DFT results

r²SCAN+rVV10 gives Sb₂SiS₅ in P2₁/c, no. 14 an energy of formation of -0.44 eV per atom.